DFT results

Calculations on Ag2Zn2SiO5 (space group P63) with r2SCAN meta-GGA yield a density of 5.74 g/cm³, an E<sub>hull</sub> (compound itself excluded from the hull) of 64 meV/atom and an E<sub>coh</sub> per atom of 4.32 eV per atom.
With r2SCAN+rVV10, we obtain for WBi (space group Pmma) a density of 13.21 g/cm³, an E<sub>hull</sub> (compound itself excluded from the hull) of 67 meV/atom, an E<sub>coh</sub> per atom of 5.40 eV per atom and a density of states at the Fermi level of 0.46 per eV per atom.
With r2SCAN+U+rVV10, we obtain for CuCoO(AsO<sub>4</sub>) (space group P-1, No. 2) a density of 5.40 g/cm³ and an E<sub>hull</sub> (compound itself excluded from the hull) of 34 meV/atom.
Calculations on Mo<sub>3</sub>CrC<sub>3</sub> (space group Pmmn, No. 59) with r2SCAN meta-GGA yield a density of 8.35 g/cm³, an E<sub>hull</sub> (compound itself excluded from the hull) of 130 meV/atom, an E<sub>coh</sub> per atom of 6.18 eV per atom and a density of states at the Fermi level of 0.41 per eV per atom.
Calculations on PtMoO<sub>5</sub> (space group P2<sub>1</sub>, No. 4) with r2SCAN+rVV10 yield a density of 7.87 g/cm³, an E<sub>hull</sub> (compound itself excluded from the hull) of 34 meV/atom and an E<sub>coh</sub> per atom of 5.22 eV per atom.
With r2SCAN meta-GGA, we obtain for Ga2GeO5 (space group Pnnm) a density of 4.96 g/cm³, an E<sub>hull</sub> (compound itself excluded from the hull) of 84 meV/atom and an E<sub>coh</sub> per atom of 4.87 eV per atom. In the lab, it shows a density of 4.98 g/cm³.
Calculations on SrCuO (space group P4/nmm, No. 129) with r2SCAN meta-GGA yield a density of 5.71 g/cm³, an E<sub>hull</sub> (compound itself excluded from the hull) of 182 meV/atom, an E<sub>coh</sub> per atom of 4.65 eV per atom and a density of states at the Fermi level of 0.13 per eV per atom.
With r2SCAN meta-GGA, we obtain for LiCaSb (space group P4/nmm, No. 129) a density of 3.73 g/cm³, an E<sub>hull</sub> (compound itself excluded from the hull) of 22 meV/atom and an E<sub>coh</sub> per atom of 3.16 eV per atom.
Calculations on MgAuInS2 (space group P3m1) with r2SCAN+rVV10 yield a density of 5.68 g/cm³, an E<sub>hull</sub> (compound itself excluded from the hull) of 216 meV/atom and an E<sub>coh</sub> per atom of 3.65 eV per atom.
With r2SCAN meta-GGA, we obtain for BaVO<sub>3</sub> (space group P6<sub>3</sub>/mmc, No. 194) a density of 5.92 g/cm³, an E<sub>hull</sub> (compound itself excluded from the hull) of 71 meV/atom, an E<sub>coh</sub> per atom of 6.01 eV per atom and a density of states at the Fermi level of 0.18 per eV per atom.
Calculations on Cu<sub>3</sub>HgS<sub>8</sub> (space group C2/m, No. 12) with r2SCAN+rVV10 yield a density of 5.11 g/cm³, an E<sub>hull</sub> (compound itself excluded from the hull) of 55 meV/atom, an E<sub>coh</sub> per atom of 3.29 eV per atom and a density of states at the Fermi level of 0.37 per eV per atom.
Calculations on GeWO<sub>5</sub> (space group P2<sub>1</sub>, No. 4) with r2SCAN+rVV10 yield a density of 7.63 g/cm³, an E<sub>hull</sub> (compound itself excluded from the hull) of 55 meV/atom and an E<sub>coh</sub> per atom of 5.91 eV per atom.
With r2SCAN meta-GGA, we obtain for TiWO<sub>4</sub> (space group P2/c, No. 13) a density of 7.72 g/cm³, an E<sub>hull</sub> (compound itself excluded from the hull) of 85 meV/atom, an E<sub>coh</sub> per atom of 6.63 eV per atom and a density of states at the Fermi level of 0.11 per eV per atom.
With r2SCAN+D4, we obtain for GaSbPo2 (space group R-3m) a density of 8.13 g/cm³, an E<sub>hull</sub> (compound itself excluded from the hull) of 131 meV/atom and a density of states at the Fermi level of 0.04 per eV per atom.
Calculations on Sr<sub>3</sub>Fe<sub>2</sub>B<sub>4</sub>C<sub>4</sub>AsP (space group Aea2, No. 41) with r2SCAN meta-GGA yield a density of 4.51 g/cm³, an E<sub>coh</sub> per atom of 5.58 eV per atom and a density of states at the Fermi level of 0.047 per eV per atom.
Calculations on MnFe6In4AlO18 (space group P1) with r2SCAN+U+rVV10 yield a density of 5.97 g/cm³ and an E<sub>hull</sub> (compound itself excluded from the hull) of 61 meV/atom.
With r2SCAN+rVV10, we obtain for CuCdAlTe<sub>3</sub> (space group P222, No. 16) (no spin) a density of 5.53 g/cm³ and an E<sub>coh</sub> per atom of 3.21 eV per atom.
With r2SCAN meta-GGA, we obtain for SrYO<sub>2</sub> (space group Pca2<sub>1</sub>, No. 29) a density of 4.11 g/cm³, an E<sub>hull</sub> (compound itself excluded from the hull) of 83 meV/atom, an E<sub>coh</sub> per atom of 5.99 eV per atom and a density of states at the Fermi level of 0.14 per eV per atom.
Calculations on ReSeS (space group F-43m, No. 216) with r2SCAN+rVV10 yield a density of 8.79 g/cm³ and an E<sub>coh</sub> per atom of 5.00 eV per atom.
With r2SCAN meta-GGA, we obtain for Li<sub>6</sub>LaAs<sub>3</sub> (space group P6<sub>3</sub>mc, No. 186) a density of 3.64 g/cm³, an E<sub>hull</sub> (compound itself excluded from the hull) of 24 meV/atom and an E<sub>coh</sub> per atom of 3.21 eV per atom.
Calculations on Zn<sub>2</sub>In<sub>2</sub>NbN<sub>5</sub> (space group C2, No. 5) with r2SCAN meta-GGA yield a density of 6.35 g/cm³, an E<sub>hull</sub> (compound itself excluded from the hull) of 31 meV/atom and an E<sub>coh</sub> per atom of 4.19 eV per atom.
With r2SCAN meta-GGA, we obtain for InTi<sub>3</sub>N<sub>5</sub> (space group P6<sub>3</sub>/mmc, No. 194) a density of 4.49 g/cm³, an E<sub>hull</sub> (compound itself excluded from the hull) of 393 meV/atom, an E<sub>coh</sub> per atom of 5.44 eV per atom and a density of states at the Fermi level of 0.11 per eV per atom.
With r2SCAN+rVV10, we obtain for MgTiTe (space group P4/nmm, No. 129) a density of 5.25 g/cm³, an E<sub>hull</sub> (compound itself excluded from the hull) of 225 meV/atom, an E<sub>coh</sub> per atom of 3.54 eV per atom and a density of states at the Fermi level of 0.56 per eV per atom.
Calculations on SrNbWTe<sub>5</sub> (space group P-1, No. 2) with r2SCAN meta-GGA yield a density of 7.06 g/cm³, an E<sub>hull</sub> (compound itself excluded from the hull) of 90 meV/atom, an E<sub>coh</sub> per atom of 4.11 eV per atom and a density of states at the Fermi level of 0.29 per eV per atom.
With r2SCAN meta-GGA, we obtain for ZrTiVMn<sub>2</sub>Ni (space group Cm, No. 8) a density of 6.62 g/cm³, an E<sub>hull</sub> (compound itself excluded from the hull) of 63 meV/atom, an E<sub>coh</sub> per atom of 4.57 eV per atom and a density of states at the Fermi level of 0.87 per eV per atom.
With r2SCAN meta-GGA, we obtain for SrGeO<sub>2</sub> (space group P4/n, No. 85) a density of 3.41 g/cm³, an E<sub>hull</sub> (compound itself excluded from the hull) of 423 meV/atom and an E<sub>coh</sub> per atom of 4.82 eV per atom.
With r2SCAN meta-GGA, we obtain for LaSi<sub>2</sub>N<sub>3</sub> (space group Pnma, No. 62) (no spin) a density of 4.72 g/cm³ and an E<sub>coh</sub> per atom of 5.96 eV per atom.
With r2SCAN+rVV10, we obtain for GeSe<sub>3</sub>S (space group P1, No. 1) a density of 4.38 g/cm³, an E<sub>hull</sub> (compound itself excluded from the hull) of 125 meV/atom and an E<sub>coh</sub> per atom of 3.13 eV per atom.
With r2SCAN meta-GGA, we obtain for Ba<sub>2</sub>CaMnSe<sub>4</sub> (space group P2<sub>1</sub>/m, No. 11) a density of 4.75 g/cm³, an E<sub>hull</sub> (compound itself excluded from the hull) of 97 meV/atom and an E<sub>coh</sub> per atom of 4.37 eV per atom.
Calculations on the chromium titanium fluoride CrTiF8 (space group C2/c) with r2SCAN+U+rVV10 yield a density of 3.43 g/cm³ and an E<sub>hull</sub> (compound itself excluded from the hull) of 12 meV/atom.
With r2SCAN meta-GGA, we obtain for TiVMn<sub>4</sub>Al<sub>2</sub> (space group P4/mmm, No. 123) a density of 5.53 g/cm³, an E<sub>hull</sub> (compound itself excluded from the hull) of 0 meV/atom, an E<sub>coh</sub> per atom of 4.01 eV per atom and a density of states at the Fermi level of 0.55 per eV per atom.
With r2SCAN meta-GGA, we obtain for SrSc<sub>3</sub>As<sub>3</sub> (space group P4/nmm, No. 129) a density of 4.51 g/cm³, an E<sub>hull</sub> (compound itself excluded from the hull) of 227 meV/atom, an E<sub>coh</sub> per atom of 4.40 eV per atom and a density of states at the Fermi level of 0.34 per eV per atom.